{"formula": "Li2FeO2", "sg": "Immm", "xc": "r2SCAN", "largest atomic moment [μB]": 3.41, "magnetisation [T]": 0.00, "lead of parallel spins over the best other order [meV per magnetic atom]": -24}
{"formula": "ReMnNdO6", "sg": "Pna21", "xc": "r²SCAN+U", "remark": "4f moments left out", "largest atomic moment [μB]": 3.97, "magnetisation [T]": 0.00, "lead of parallel spins over the best other order [meV per magnetic atom]": -24}
{"formula": "WOsLiO6", "sg": "Pbcn", "xc": "r²SCAN+rVV10", "largest atomic moment [μB]": 1.06, "magnetisation [T]": 0.00, "lead of parallel spins over the best other order [meV per magnetic atom]": -253}
{"formula": "CuMnBaAs2", "sg": "I-4m2", "xc": "r2SCAN", "largest atomic moment [μB]": 3.83, "magnetisation [T]": 0.42, "size of the spin polarisation at Fermi level [%]": 100, "lead of parallel spins over the best other order [meV per magnetic atom]": 81.2}
{"formula": "IrCoMnSi", "sg": "R-3m", "xc": "r2SCAN", "largest atomic moment [μB]": 3.39, "magnetisation [T]": 1.19, "size of the spin polarisation at Fermi level [%]": 100, "lead of parallel spins over the best other order [meV per magnetic atom]": 41}
{"formula": "CuNi2(HPO4)2(OH)2", "sg": "P21/c", "xc": "r2SCAN", "largest atomic moment [μB]": 1.68, "lead of parallel spins over the best other order [meV per magnetic atom]": -13}
{"formula": "NiCu2O3", "sg": "C2/c", "xc": "r2SCAN", "largest atomic moment [μB]": 1.54, "magnetisation [T]": 0.00}
{"formula": "MnNaBr3", "sg": "R3c", "xc": "r²SCAN+U+rVV10", "largest atomic moment [μB]": 4.54, "magnetisation [T]": 0.00, "lead of parallel spins over the best other order [meV per magnetic atom]": -23}
{"formula": "TcInSr2O6", "sg": "P4/m", "xc": "r2SCAN", "largest atomic moment [μB]": 1.02, "magnetisation [T]": 0.00}
{"formula": "Co5Na4S10", "sg": "C2/m", "xc": "r2SCAN", "largest atomic moment [μB]": 0.05, "magnetisation [T]": 0.03, "size of the spin polarisation at Fermi level [%]": 41, "lead of parallel spins over the best other order [meV per magnetic atom]": 2}
{"formula": "AlOs3Lu2", "sg": "P63/mmc", "xc": "r2SCAN", "largest atomic moment [μB]": 0.40, "magnetisation [T]": 0.12, "size of the spin polarisation at Fermi level [%]": 41, "lead of parallel spins over the best other order [meV per magnetic atom]": 1}
{"formula": "GaIr4NiW2", "sg": "I4/mmm", "xc": "r2SCAN", "largest atomic moment [μB]": 0.64, "magnetisation [T]": 0.00, "size of the spin polarisation at Fermi level [%]": 0.0, "lead of parallel spins over the best other order [meV per magnetic atom]": -2}
{"formula": "NiFeF6", "sg": "P21/c", "xc": "r2SCAN", "largest atomic moment [μB]": 3.95, "magnetisation [T]": 0.00, "lead of parallel spins over the best other order [meV per magnetic atom]": -14}
{"formula": "ReRuO4", "sg": "C2/m", "xc": "r2SCAN", "largest atomic moment [μB]": 0.54, "magnetisation [T]": 0.14, "size of the spin polarisation at Fermi level [%]": 56, "lead of parallel spins over the best other order [meV per magnetic atom]": 5}
{"formula": "V4La3O12", "sg": "Pmmm", "xc": "PBE", "largest atomic moment [μB]": 0.77, "magnetisation [T]": 0.00, "size of the spin polarisation at Fermi level [%]": 0.0, "lead of parallel spins over the best other order [meV per magnetic atom]": -53}
{"formula": "Mn3MgC4", "sg": "P-43m", "xc": "r2SCAN", "largest atomic moment [μB]": 2.21, "magnetisation [T]": 0.81, "size of the spin polarisation at Fermi level [%]": 27, "lead of parallel spins over the best other order [meV per magnetic atom]": 123}